Simulation summary

Q: What does r2SCAN on r2SCAN+rVV10 geometries give for HfS2 (P-3m1) with Br on 1.04% of the S sites (3.1×10²⁰ cm⁻³) (bulk layered crystal, periodic array of neutral dopants, at the undoped r2SCAN+rVV10 lattice, no spin-orbit coupling) (remark: not checked against measurements)?
A: The Fermi velocity relative to that of the undoped band, corrected for supercell zone folding is 0.97, the spectral weight retained by the unfolded band at EF is 80 %, the Br character of the band at the Fermi surface is 0.2 % and the replaced-atom character of the undoped band at the Fermi surface is 0.2 %.

Q: What does LAK on r2SCAN geometries give for a Ga atom (bonded to 4 O at 1.80 to 1.92 Å) in a-InGaZnO (In:Ga:Zn = 3:1:1) (defect-free, quenched sample 7) (remark: such values missed their lab check; a learned potential made the glass)?
A: The quadrupole interaction constant C_Q of the ⁷¹Ga nucleus is 24.4 MHz.

Q: What does r2SCAN+rVV10 give for the reaction Ga-O + NH3 → Ga-NH2 + H-O of one molecule with one Ga-O bond in amorphous InGaZnO4 network (at one 1.84 Å bond picked as typical, with the attacked Ga bonded to 4 O, and the leaving O to 2 Ga and 1 Zn at angles of 118° and 122° to the bond) (remark: a learned potential made the glass; other bonds change too)?
A: The zero-point energy correction to the pre-reaction complex energy (relative to the free gas and the empty glass) is 0.16 eV.

Task: estimate the r²SCAN result for interstitial H in amorphous In-Sn-Zn oxide (In:Sn:Zn = 4:1:1) (150-atom sample no. 6) (remark: a learned potential made the glass; the activation energy is too high, to judge by measurements on In-Ga-Zn oxides).
Answer: long-range migration barrier from the lowest-energy site, charge state +1 1.43 eV

Task: estimate the r2SCAN on HSE06 geometries result for a boron–vacancy defect pair (B_N–V_N) in h-boron nitride (space group P6_3/mmc) (at the measured lattice, charge 0, spin 1/2, about Cs symmetry, nucleus: B with 2 N at 1.44 to 1.47 Å and 1 B at 1.63 Å, 1.63 Å from the atom with the most spin).
Answer: ¹¹B quadrupolar coupling constant CQ 4.40 MHz and spin density integrated over the atom's Voronoi cell 0.056 electrons

Task: estimate the RPBE//rev-vdW-DF2 result for the reaction SiH3N(CH3)2* → SiH2N(CH3)2* + H* on Si-terminated Mo3Si(110) precovered with 14.8 F per nm² (1.35 nm² cell) (remark: the surface itself rearranges; counts from the reactant's rearranged layer; the top may be too high, as its layer is in a higher form than the reactant's; may include a further rebuilding of the surface; the saddle is mainly another motion than the bond's breaking; it binds differently on the clean surface).
Answer: coverage-induced shift of the transition-state energy from its clean-surface value, both relative to the gas phase 2.60 eV

Q: What does HSE06 + one-dimensional multiphonon theory give for a nitrogen–oxygen defect pair (N_i–O_i) in silicon (net spin 1 μB at charge 0 and 0 μB at charge -1) (remark: one charge is never the lowest (negative U); such values missed their lab check badly, and real capture can be far faster)?
A: The direct multiphonon electron capture cross-section at 300 K, charge state 0 is 2.4e-14 cm², the direct multiphonon electron capture cross-section at 150 K, charge state 0 is 3.6e-14 cm², the direct multiphonon electron capture cross-section at 450 K, charge state 0 is 1.8e-14 cm², the electron capture coefficient Cn at 300 K by direct multiphonon capture, initial charge state 0 is 5e-07 cm³/s and the activation energy of the electron capture cross-section near 300 K, charge state 0 is -0.02 eV.

Task: estimate the ωB97X-D3(BJ) result for the reactant complex of the gas-phase abstraction Cu(Me-amd) + Cl → Cu(CH3NC(CH2)NCH3) + HCl (doublet; Me-amd: N,N'-dimethylacetamidinate).
Answer: C–H distance (bond broken in the reaction) 1.10 Å, Mayer bond order (MBO) of the C–H bond cleaved during the reaction 0.94, separation of the chlorine and hydrogen atoms between which the reaction forms a bond 6.05 Å and MBO of the Cl–H bond that forms in the reaction 0.00

Q: What does rev-vdW-DF2 give for the reaction H2O* + O* → 2 OH* on Si/Ti-terminated C54-TiSi2(131) (axes a < b < c)?
A: The oxygen-hydrogen distance in the activated complex (bond being broken) is 1.26 Å, the length of the forming H-O bond in the transition state is 1.18 Å, the magnitude of the TS imaginary frequency with the slab atoms held fixed is 746 cm-1, the total net Bader charge of the adsorbed species in the TS geometry is -1.45 e and the ΔZPE‡ (forward) is -0.12 eV.

Q: What does GGA-PBEsol give for H segregated to the coincidence interface between Cu(111) and Mo(110) (one solute atom per 1.11 nm², matched at 10:8 surface cells, rotated by 5.3°, Mo strained by 0.3% and -1.7%) (remark: the same calculation in r2SCAN missed its lab check; an idealized interface, with no sites tried inside the Mo; the conductor would break within itself first)?
A: The Δ(2γ_int) per solute atom in the Rice-Wang model, solute on the Cu fracture surface (negative = embrittling) is -0.28 eV.

Task: estimate the RPBE//rev-vdW-DF2 result for SiH2I2* → SiH2I* + I* on Br-precovered, Si-terminated tetragonal MoSi2(112) (6.5 Br/nm²) (1.24 nm² cell) (remark: the surface itself rearranges; the layer has a lower arrangement that the search missed; the barrier may be too high, as the path starts above the reactants' lowest state; the layer rearranges into a higher form than its reference, and a lower one may exist; the reactant is unbound in this method, so this means little).
Answer: Ea from the adsorbed reactant 3.26 eV

Q: What does harmonic transition-state theory on optB88-vdW//rev-vdW-DF2 give for the reaction CH3CH2OH* → CH3CHOH* + H* on Ru(0001) precovered with 1.9 (MeCp) per nm² (1.59 nm² cell) (remark: the same calculation in rev-vdW-DF2 missed its lab check on clean surfaces' barriers; any barrier to entering the layer is left out)?
A: The log10 of the reactive sticking probability at 300 °C, assuming no blocking by the layer is -4.3.

Task: estimate the rev-vdW-DF2 with spin-orbit coupling result for ZrSSe on SnSe2 with the S plane at the interface (S-Zr-Se upward), AbC BcA stacking (sites lettered from the bottom, anions in capitals, strained to a common lattice) (remark: not checked against measurements).
Answer: valence band edge Ev at the zone centre relative to the vacuum above the top surface -5.907 eV, VBM weight on layer 1 from the bottom 94 %, VBM weight on layer 2 from the bottom 6 %, E_CBM at M w.r.t. the vacuum above the top surface -5.515 eV, layer-projected weight of the conduction band minimum (CBM) on layer 1 from the bottom 54 % and layer-projected weight of the conduction band minimum (CBM) on layer 2 from the bottom 46 %

Task: estimate the r2SCAN on r2SCAN+rVV10 geometries result for a C atom (bonded to 3 H and Al; one of 2 alike) of intact adsorbed AlMe2Cl on fluorinated m-HfO2(-111) slab with 18.3 F atoms per nm² of surface (coverage 0.76 per nm²) (remark: the surface is metastable, as it has a lower form; a bond of the surface opens).
Answer: atoms-in-molecules (AIM) charge on C in the ground state -0.77 e, Bader charge on core-ionised C, counting the hole's positive charge -1.40 e and ΔN_Bader of the adsorbate (core-hole state minus ground state, overestimates charge transfer) 0.08

Q: What does harmonic transition-state theory on optB88-vdW//rev-vdW-DF2 give for SiH3Cl* → SiH3* + Cl* on Co/Si-terminated CoSi(100) with 3.4 preadsorbed CH2CHCH2 per nm² (1.17 nm² cell) (remark: the same calculation in rev-vdW-DF2 missed its lab check on clean surfaces' barriers; the layer rearranges into a higher form than its reference, and a lower one may exist)?
A: The 300 °C reverse rate constant per site at unit coverages, log10(k/s⁻¹) is 4.3 and the log10 of the reactive sticking probability at 300 °C, assuming no blocking by the layer is -3.1.

Task: estimate the detailed balance with unit sticking on optB88-vdW//rev-vdW-DF2 result for the RuCl4 adsorbate on the Al/Ru-terminated RuAl(110) facet (remark: the same calculation in rev-vdW-DF2 missed its lab check on binding energies).
Answer: log10 of the desorption rate constant in s⁻¹ at 200 °C -43.0, log10 of the desorption rate constant in s⁻¹ at 300 °C -32.4 and log10 of the desorption rate constant in s⁻¹ at 400 °C -24.9

Q: What does HSE06 on r2SCAN geometries give for GaSb (F-43m) at 6.25% Se occupancy of the Sb site (1.1×10²¹ Se atoms per cm³) (periodic array of neutral dopants, at the undoped r2SCAN+rVV10 lattice, no spin-orbit coupling) (remark: this method missed its lab check)?
A: The calculated Eg(doped) − Eg(undoped), taken between host-like band edges is -0.280 eV.

Q: What does HSE give for a vacancy on the aluminum sublattice (V_Al) in aluminum arsenide (net spin 2 μB at charge +1 and 3 μB at charge 0, in a metastable form at charge +1) (remark: the same atoms are lower as another defect; may be a broken-symmetry spin state; the spin is unsure)?
A: The (1+/0) defect level above the top of the valence band is 0.04 eV and the (1+/0) defect level below the bottom of the conduction band is 2.05 eV.

Task: estimate the PBEsol ΔSCF on r2SCAN+rVV10 geometries result for a C atom (bonded to 3 H and O; one of 4 alike) of intact adsorbed Ge(OMe)4 on bare Cu(111) surface (coverage 1.14 per nm²) (remark: its lab check passed, but had no case like this; at best metastable, as a reacted form is lower; the hole is probably overscreened in this small cell; a charge-transfer final state, so the main line may lie higher).
Answer: BE(C 1s) relative to the Fermi edge with single-line experimental calibration 286.07 eV

Q: What does HSE give for As on N's site next to a vacancy of N in wurtzite GaN (space group P63mc) (net spin 0 μB at charge +3 and 1 μB at charge +2, in a metastable form at charge +2) (remark: one charge is never the lowest (negative U); such barriers missed their lab check, and real ones can be far lower)?
A: The Marcus barrier for electron capture in charge state +3 is 0.95 eV, the hole capture barrier Eb (classical, CCD, initial charge state q = +2) is 0.02 eV and the hole capture barrier from Marcus theory (initial charge state +2) is 0.03 eV.

Task: estimate the RPBE result for the rearranged configuration of H initially on the Al site in nickel monoaluminide (space group Pm-3m) (remark: not checked against measurements; a host atom left its site as it relaxed).
Answer: formation energy relative to the most stable H site in the extreme Ni-rich limit, where a native defect has zero formation energy 0.55 eV, formation energy relative to the most stable H site in the extreme Al-rich limit, where a native defect has zero formation energy 1.78 eV and defect formation energy relative to the lowest-energy H site, with chemical potentials halfway between their extremes 1.00 eV

Q: What does r2SCAN ΔSCF on r2SCAN+rVV10 geometries give for a Si atom (in SiH; bonded to H, and to 3 Ir of the surface) of the adsorbed product of the step SiH3* → SiH2* + H* (earlier: SiH4 dissociates at its bond to H) on bare Ir(111) surface (coverage 0.98 per nm²) (remark: not checked against measurements; one H had left the Si atom beforehand, which the equation doesn't show; the product may have lower forms)?
A: The XPS chemical shift of Si 2p3/2 vs. Si bonded to 4 H in SiH4(g) (adsorbate-free surface work function added) is -1.93 eV, the initial-state Si 2p3/2 binding energy shift (vs. Si bound to 4 H in gaseous SiH4, work function of the adsorbate-free surface added) is 1.92 eV and the final-state (FS) term of the Si 2p3/2 CLS (ref. Si bound to 4 H in SiH4 gas, adsorbate-free surface WF added) is -3.85 eV.

Q: What does r2SCAN+rVV10 give for a free-standing (111) film of 6 cation layers cut from polar orthorhombic (Pca21) Hf0.5Zr0.5O2 (polar axis c, Hf and Zr in alternate planes, with 1 × (OH⁻ added on the positive face and H⁺ added on the negative face), doped with 1 La for Hf and 1 interstitial H per 45 Å² cell, dopants in the middle layers) (remark: not checked against measurements)?
A: The dopant solution energy (H2O and hexagonal La2O3 consumed, monoclinic HfO2 formed) is 0.408 eV per La.

Task: estimate the transition-state theory on HSE06-D3(BJ)//r2SCAN+rVV10 result for the etch step (*Ge)GeCl3 + *Ge-Cl → *Ge + *Ge + GeCl4(g) (GeCl4 leaving, with a neighbour's Cl; once the site has reacted with 2 Cl2) on Si0.5Ge0.5(100)-(2×1) surface, each dimer atom capped by one Cl (at a site where one Ge atom starts bonded to Cl at 2.17, Cl at 2.17, Cl at 2.18, Ge at 2.57 Å, 1.22 nm² cell) (remark: r2SCAN+rVV10 missed its lab check on barriers; a lower path may exist; includes the strain of a crowded layer; one random arrangement of the alloy).
Answer: common logarithm of the elementary-step rate constant in s⁻¹ at 25 °C, referenced to an intermediate 1.5, common logarithm of the elementary-step rate constant in s⁻¹ at 250 °C, referenced to an intermediate 6.3 and common logarithm of the elementary-step rate constant in s⁻¹ at 600 °C, referenced to an intermediate 8.9